{"compound": "film of Pb (001) on Ta-terminated tungsten carbide-type TaN (10−12)", "method": "r2SCAN+rVV10", "W_sep [J/m²]": 2.16, "min(W_sep, 2γ_metal) [J/m²]": 0.933, "contact angle θ [degrees]": 0, "interfacial distance [Å]": 2.15}